Simulation summary

crystal, system, theory, remark, mean bond distance of the stretching bonds [Å]
pristine Si(001)(2×1), "band of the symmetric Si-Cl stretch of Cl bonded to Si (mixed with the motion of the slab's own bonds; Si-Si stretch of Si bonded to two Cl and two Si; one mode per cell) at the reacting site after the step SiCl2(g) → SiCl2* (at the two atoms of one dimer (bare Si and bare Si)), 2.4 nm² supercell", DFT (PBEsol), the product may have lower forms, 2.056